{"formula": "ordered Sr0.25Ca0.75O", "sg": "Pm-3m", "xc": "Boltzmann equation in r2SCAN", "mean fractional phonon linewidth at T = 600 K from r²SCAN Boltzmann transport calculations [%]": 8.27}
{"formula": "Ag2BeGeTe4", "sg": "I-4", "case": "temperature: 600", "xc": "Boltzmann equation in r2SCAN+rVV10", "mean fractional phonon linewidth at T = 600 K from r²SCAN Boltzmann transport calculations [%]": 7.62}